DFT results

| Formula | Symmetry | Case | Theory | Remark | Result |
|---|---|---|---|---|---|
| ordered In₀.₅Ga₀.₅Se | P3m1 | two-dimensional structure, 1L | PBE+D3(BJ) | - | formation energy per atom -0.4 eV/atom |
| Ca4Sb2Se | P-6m2 | - | DFT (PBEsol) | - | lattice parameter a 4.951 angstrom; c 11.20 angstrom |
| Y₄AsPS₃ | P-6m2 | - | DFT-LDA | - | bulk modulus B_0 75 GPa |
| copper phosphide (CuP₂) | P2₁/c | (001) facet, 10.5 Å slab | PBE+D3(BJ) | doubtful: it includes the strain energy of another functional's geometry | E_surf 1.7 J m-2 |